Simulation summary

## amorphous InGaZnO4 of low density (4.75 g/cm³), H atom (of a hydroxyl; nearest O at 0.992 and 1.80 Å; its O has Ga at 1.92 Å (which has 4 O), In at 2.21 Å (5 O)) at interstitial H (charge -1; as a hydroxyl; nearest metals Ga at 2.5 Å, Zn at 2.7 Å, In at 2.8 Å, In at 3.1 Å and In at 3.1 Å)
LAK on r2SCAN geometries results
remark: such values missed their lab check, which had only other elements; a learned potential made the glass; metals trap two of the electrons, and in HSE06 such forms are almost never as stable as charge +1; includes a lasting rearrangement of the glass
²H quadrupole coupling constant C_Q: 0.215 MHz
quadrupolar asymmetry: 0.09

## α-quartz SiO2 [#154], F_O, total magnetization (μB): 1 for q = 0, 0 for q = -1, metastable minimum for q = 0
HSE results
remark: one charge is never the lowest (negative U); it has rearranged away from the named sites
generalised configuration coordinate offset ΔQ between the 0 and -1 charge states: 8.09 amu^½ Å
maximum displacement of any atom between the q = 0 and q = -1 geometries: 0.89 angstrom

## uncovered (111) face of rhodium, N atom (bonded to O and N, and to Rh of the surface) of intact adsorbed N2O, surface concentration Γ = 1.01 nm⁻²
r2SCAN ΔSCF on r2SCAN+rVV10 geometries results
remark: at best metastable, as a reacted form is lower
binding energy of the N 1s photoemission line (zero at the Fermi level, calibrated using one measured line): 400.93 eV

## face-centered cubic Al, Pd_Al
GGA-PBEsol results
remark: this method missed its lab check
relaxation volume: -5.8 Å3
rate of change of formation energy with (111) in-plane biaxial tensile strain: 33 meV/%
formation energy change per unit tensile strain under [100] uniaxial stress: 9 meV/%

## bare Cu(111), C atom (bonded to O and Ru, and to Cu of the surface; one of 2 alike) of intact adsorbed tricarbonyl(1,3-cyclohexadiene)ruthenium, coverage 1.14 per nm²
r2SCAN ΔSCF on r2SCAN+rVV10 geometries results
remark: not checked against measurements; at best metastable, as a reacted form is lower
core-level C 1s binding-energy shift (relative to C bonded to O and Ru in gaseous Ru(chd)(CO)3, after adding the adsorbate-free surface's work function): -2.22 eV
initial-state part of the C 1s shift (relative to C bonded to O and Ru in gaseous Ru(chd)(CO)3, after adding the adsorbate-free surface's work function): 1.01 eV
final-state (screening) part of the C 1s shift (relative to C bonded to O and Ru in gaseous Ru(chd)(CO)3, after adding the adsorbate-free surface's work function): -3.23 eV

## one Cu adatom on strained W(110) (ε_xx = ε_yy = +1.5%)
r2SCAN+rVV10 results
remark: not checked against measurements
minimum activation energy for surface diffusion by hopping: 0.338 eV

## ZrO2:Dy (Pca2₁, 12.5% cation-site substitution, 3.12% of O sites vacant for charge balance), zero pressure, one Zr28Dy4O62 SQS
r²SCAN results
remark: not checked against measurements; a more distorted form of the stress-free polar phase is lower
ε_∞ (mean): 4.85

## hydroxylated (0001) surface of α-Al2O3 with a bridging OH density of 15.3 nm⁻², C atom (in C8H8O2Ru; bonded to H, 2 C and Ru; C-C 1.41 to 1.45 Å, C-Ru 2.19 Å; one of 2 alike) of the adsorbed product of the step Ru(chd)(CO)3 → Ru(chd)(CO)2* + CO (chd = 1,3-cyclohexadiene), surface concentration Γ = 0.73 nm⁻²
HSE06 ΔSCF on r2SCAN+rVV10 geometries results
remark: its lab check passed, but had no case like this; the product may have lower forms
carbon 1s ionisation energy referred to the adsorbate-free surface's vacuum level after calibration against a single measured line: 289.32 eV

## ZrSi2(021) slab with one Sb atom substituted at the Zr site 1.1 Å below its Si-terminated surface, axes c < a < b, Sb relaxes off the site
BEEF-vdW on rescaled rev-vdW-DF2 geometries results
remark: the same calculation in rev-vdW-DF2 missed its lab check on pure metals; reference state: metastable, as a structure with a displaced host atom lies lower
E_seg (vs. equivalent site 4.6 Å deep, negative when this site is preferred): -2.10 eV

## baddeleyite (ZrO2), Ru_Zr, spin-polarized, total moment 2 μB at charge state 0 and 1 μB at charge state -1
DD-r2SCAN results
remark: such values missed their lab check
reorganisation energy λ for q = 0, starting at the q = -1 equilibrium geometry: 0.86 eV
electron–phonon coupling strength (Huang–Rhys factor) in charge state 0, from the geometry of charge state -1: 15
ħω_eff, charge state q = 0, along the 0/-1 configuration coordinate: 51 meV
reorganisation energy λ for q = -1, starting at the q = 0 equilibrium geometry: 0.89 eV
electron–phonon coupling strength (Huang–Rhys factor) in charge state -1, from the geometry of charge state 0: 15
ħω_eff, charge state q = -1, along the 0/-1 configuration coordinate: 51 meV

## free-standing h-BN monolayer with one B vacancy and one Li adatom, at 6% biaxial tensile strain, adsorption site, 71-atom periodic sheet
r2SCAN+rVV10 results
top filled electronic level, measured from the vacuum level on the side where the atom sits: -5.86 eV
bottom empty electronic level, measured from the vacuum level on the side where the atom sits: -4.95 eV

## gaseous nacnac, name: the neutral radical of the N,N'-dimethyl-2,4-pentanediiminato ligand
ωB97M-V//ωB97X-D3(BJ) results
N 2p component of the MO emptied upon vertical ionization: 47 %
C 2p component of the MO emptied upon vertical ionization: 46 %
H 1s component of the MO emptied upon vertical ionization: 6 %
RMS radius of the vertically ionized orbital: 2.1 angstrom

## Ni2ScAl [Fm-3m], r2SCAN structure
PBEsol + Boltzmann transport with a constant mean free path results
remark: the same calculation in r2SCAN missed its lab check
apparent Hall density at T = 295 K based on the magnitude of the average R_H: 4.91 ×10²² cm⁻³
ratio of Hall mobility to mean free path (in nm) at 295 K: 1.42 cm²/Vs

## 4H-SiC, As_Si–V_C, most favourable atomic arrangement for each defect charge
HSE results
remark: its two charges lie on unlike sites or axes; a charge isn't stable at this strain; not checked against measurements
Fermi level above E_V at which the stable charge state changes between +1 and 0, with -2% biaxial strain in the (001) plane: 2.401 eV

## Mo(110) whose terrace holds 3.6 F atoms per nm², etch step *MoOF + *F → MoOF2(g) (the Mo is an adatom, and takes F from the terrace), 1.12 nm² slab cell
RPBE//r2SCAN+rVV10 results
remark: not checked against measurements; the open-shell product is less sure
ΔE_rxn (to separated products): 3.40 eV
desorption energy (E_des) of the gas-phase product: 2.67 eV
desorption energy of the gaseous product from its lowest adsorbed form found: 2.89 eV

## amorphous 4:2:3 indium-gallium-zinc oxide, O atom (neighbours Ga at 1.82 Å (which has 4 O), Zn at 2.01 Å (5 O), In at 2.03 Å (5 O)), quenched structure 4, no defects
r²SCAN results
remark: not checked against measurements; a learned potential made the glass
O 1s binding energy shift without final-state effects, relative to the O average in the defect-free film: -0.04 eV